Within r²SCAN+rVV10, Bi2O(SeO3)Se (space group C2/m, No. 12) is found to have an energy of formation of -0.94 eV/atom. PaIr3B2 (space group P6/mmm, No. 191) was studied in r²SCAN, where its energy of formation equals -0.22 eV/atom. Within r²SCAN+rVV10, Zr2OSe3 (space group P4/nmm, No. 129) is found to have an energy of formation of -1.95 eV/atom. Within r²SCAN+rVV10, IrO3F (space group P2_1/c, No. 14) is found to have an energy of formation of -0.86 eV/atom. Within r²SCAN+U, K2MnV2O7 (space group P-42_1m, No. 113) is found to have an energy of formation of -2.39 eV/atom. ZnGa2As2 (space group R-3m, No. 166) was studied in r²SCAN+rVV10, where its energy of formation equals -0.17 eV/atom. ScWGe2 (space group Pnnm, No. 58) was studied in r²SCAN, where its energy of formation equals -0.41 eV/atom. SrMo2O6 (space group Pbcn, No. 60) was studied in r²SCAN, where its energy of formation equals -2.43 eV/atom. Ge3MoN4 (space group R3m, No. 160) was studied in r²SCAN, where its energy of formation equals -0.13 eV/atom. SrHf2CoP4 (space group C2/m, No. 12) was studied in r²SCAN, where its energy of formation equals -1.09 eV/atom. Within r²SCAN+U, Gd3TiO6 (space group P2_1/c, No. 14) is found to have an energy of formation of -3.59 eV/atom. B5AsN4 (space group P2_1/c, No. 14) was studied in r²SCAN+rVV10, where its energy of formation equals -1.06 eV/atom.